DFT results

| formula | symmetry | case | theory | remark | result |
|---|---|---|---|---|---|
| breakdown of Zn(C$_2$H$_5$)Cl already adsorbed on molybdenum (110) into ZnCl* and C$_2$H$_5$* | - | - | r2SCAN+rVV10//rev-vdW-DF2 | the same calculation in rev-vdW-DF2 missed its lab check; only an estimate, as no saddle converged; a reactant or product has no intact minimum | E$_{TS}$ relative to the gas-phase reactant -0.47 eV |
| interstitial Cu in amorphous ZrO$_2$ | - | E$_F$ − E$_{VBM}$ = E$_g$/2 | DD-PBE0 on r2SCAN geometries | not checked against measurements; a learned potential made the glass | equilibrium charge state 1 e |
| bare Cu(111) surface | - | reaction C2H5* + H2 → C2H6 + H* at a full inhibitor layer of iodoethane (bound by EtI → C2H5* + I*; 2.7 per nm²), surface cell area 1.48 nm² | RPBE//r2SCAN+rVV10 | r2SCAN+rVV10 missed its lab check on layers' densities and losses | activation energy E$_a$ referenced to the adsorbed state 0.96 eV; ΔE$_{TS}$ (vs. separated reactants) 0.99 eV; highest energy barrier from a minimum lying on the path itself 0.56 eV; reaction energy with the products still adsorbed, referenced to the separated reactants -1.42 eV; ΔE$_r$ for non-interacting reactants going to non-interacting products -1.68 eV; desorption energy E$_{des}$ of the gas-phase product -0.25 eV |
| amorphous In$_2$O$_3$ (a-In$_2$O$_3$) | - | O atom (bonded to 3 In; 3.96 Å from the defect) at an O vacancy holding one H (charge +1; as H on metal; the missing O was bonded to 3 In; nearest metals In at 1.6 Å, In at 2.2 Å, In at 2.4 Å, In at 3.1 Å and In at 3.8 Å) | HSE06 on r2SCAN geometries | such values missed their lab check; a learned potential made the glass; includes a lasting rearrangement of the glass | ¹⁷O QCC (C_Q) 3.74 MHz |
| SiClCH₂CHCH₂ adsorbed on the Co/Si termination of CoSi(100) | - | - | r2SCAN+rVV10//rev-vdW-DF2 | the same calculation in rev-vdW-DF2 missed its lab check; the slab's lower magnetic state isn't used | formation energy (gas-phase reference states: CH$_4$, SiH$_4$, HCl, H$_2$) 0.14 eV |
| silicon–hydrogen bond cleavage by the HF$_2$⁻ ion in water for silicon modeled as a SiH(SiH$_3$)$_2$-H cluster | - | explicit solvation by 6 further H2O, 1 mol dm⁻³ etchant, by an associative mechanism | ωB97M-V/C-PCM//B3LYP-D4 | this method missed its lab check | overall free-energy barrier ΔG‡ (25 °C, largest climb from the reactants or any earlier minimum) 87.0 kJ/mol; common logarithm of the transition-state theory (TST) rate per bond per second in 1 molar etchant at 25 °C -2.4 |
| bare Co(0001) surface | - | reaction MoO2Br2 → MoO2Br* + Br*, surface cell area 0.84 nm² | rev-vdW-DF2//r2SCAN+rVV10 | r2SCAN+rVV10 missed its lab check on barriers | ΔE$_{TS}$ (vs. separated reactants) -2.69 eV |
| the gas-phase dissociative electron attachment e⁻ + Te(OH)(OEt) → Te(OH) + OEt⁻ | - | - | ωB97M-V//ωB97X-D3(BJ) | not checked against measurements | thermochemical onset at 0 K 0.73 eV |
| gas-phase reaction AlF3(OMe2) → AlF3 + Me2O | - | - | PBE0-D3(BJ) | this method missed its lab check | BDE_298 143.4 kJ/mol; ΔrS(298 K, 1 bar) 145 J/(mol K) |
| Ru(0001)-p(2×2)-O (θ = 1/4, hcp sites) | - | surface Ru atom (bonded to O and 9 Ru, and to Zr of the adsorbate; 1.2 Å below the adsorbate-free surface's top heavy atom) beside intact adsorbed Zr(NMe2)4, at a coverage of 0.99/nm² | r2SCAN+rVV10 | - | d_Ru-O 2.07 Å; min. Ru-Ru bond distance 2.52 Å; longest Ru–Ru bond length 2.81 Å; bond length between surface Ru and adsorbate Zr 2.83 Å |
| Ga-doped puckered GeSe monolayer, Ga on the Ge sublattice, free-standing | - | - | HSE06 | such values missed their lab check | trap level E$_t$ − E$_v$ (0/+1) 0.52 eV; trap depth E$_c$ − E$_t$ (0/+1) 1.39 eV; (+1/0) transition level referenced to vacuum -4.60 eV; trap level E$_t$ − E$_v$ (−1/0) 0.97 eV; trap depth E$_c$ − E$_t$ (−1/0) 0.94 eV; (0/-1) transition level referenced to vacuum -4.14 eV |
| amorphous Si3N4 with 4.3 NH2 and 4.3 NH per nm² | - | bis(ethylbenzene)molybdenum adsorbed on a full inhibitor layer of acetylacetone (enol) (bound by Hacac + NH2* → C5H7O2* + NH3; 3.4 per nm²), 1.16 nm² cell | transition-state theory on rev-vdW-DF2//r2SCAN+rVV10 | not checked against measurements; one patch of a glass that a learned potential made; the slab has a lower form; with estimated vibrations | E$_a$(molecular desorption, 250 °C) in the Arrhenius rate law 0.63 eV; log10[k$_{des}$,mol (s⁻¹)] at 150 °C 10.9; log10[k$_{des}$,mol (s⁻¹)] at 250 °C 12.4 |
| gas-phase dissociative electron attachment e⁻ + Mo(CO)3(PMe3) → Mo(CO)2(PMe3)⁻ + CO | - | - | B2GP-PLYP-D3(BJ)//ωB97X-D3(BJ) | not checked against measurements | thermochemical onset at 0 K 1.05 eV |
| Ta | Im-3m | free-standing 0.94 nm thick (110) film, 4 atomic layers | PBEsol on rescaled r2SCAN geometries | this method missed its lab check on elements' work functions | Φ 4.88 eV |
| HCl* → Cl* + H* on Ir(111) | - | - | r2SCAN+rVV10//rev-vdW-DF2 | not checked against measurements | reaction energy with each species adsorbed separately -1.36 eV |
| Ca and Hf co-doped wurtzite AlN (16.7% and 16.7% of cation sites, respectively) | - | stress-free, Al$_{32}$Ca$_8$Hf$_8$N$_{48}$ SQS supercell, one configuration, monodomain | HSE06 | not checked against measurements | piezoelectric stress constant e33 1.58 C/m2; piezoelectric stress constant e31 -0.79 C/m2; piezoelectric stress constant e15 -0.31 C/m2; thin-film piezoelectric stress constant e31,f (clamped) -1.60 C/m2 |